DFT results

Sr<sub>4</sub>RuGaO<sub>8</sub> (Cmmm, orthorhombic) by HSE12s (remark: not the ground state) -> computed ε(lowest unoccupied) − ε(highest occupied) 2.667 eV, maximum atom-resolved spin moment 1.891 μ_B
Ti<sub>2</sub>AlC (R-3m, rhombohedral), neutral N interstitial, supercell of 28 atoms by DFT-r2SCAN -> electronic density of states near the Fermi level (within about 0.4 eV) 0.426 states/eV per atom
(11-20)-oriented FeCoPtNi surface (R3m, rhombohedral), 6.5 Å slab by DFT-r2SCAN -> γ<sub>surf</sub> 2.03 J/m²
Cs<sub>4</sub>AuCuAs<sub>2</sub> (C2/m, monoclinic) by DFT-HSE06 -> computed largest eigenvalue gap in the neighborhood of the Fermi level 1.562 eV, computed ε(lowest unoccupied) − ε(highest occupied) 1.562 eV
NbPd<sub>8</sub> (I4/mmm, tetragonal) by SevenNet-l3i5 (machine-learned potential) -> G<sub>Hill</sub> 53.45 GPa, Young's modulus E in the Hill approximation 146.4 GPa, C<sub>11</sub> 267.0 GPa, C<sub>12</sub> 118.8 GPa, C<sub>13</sub> 167.6 GPa, C<sub>33</sub> 242.7 GPa
(110)-oriented L21 TiMn<sub>2</sub>Al surface, 4.2 Å slab by DFT-r2SCAN (remark: doubtful) -> electronic density of states near the Fermi level (within about 0.2 eV) 0.866 states/eV per atom, degree of spin polarisation around E<sub>F</sub> -60.05 %, maximum atom-resolved spin moment 3.404 μ_B
Cu7Zn (Fm-3m), Ga substituting for Zn, 1 in 4 by OFR2 (remark: doubtful: it includes the strain energy of another functional's geometry) -> substitution energy -0.14 eV
LiLa<sub>2</sub>FeO<sub>6</sub> (R-3, rhombohedral), Ti at the Fe position, 1 of 4 replaced by DFT-r2SCAN (remark: not the ground state) -> unit-cell edge length a 5.494 angstrom, c-axis lattice parameter 13.09 angstrom, mean dopant–neighbour distance over the 6 closest atoms 1.938 angstrom, ΔV<sub>atom</sub>/V<sub>atom</sub> 1.742 %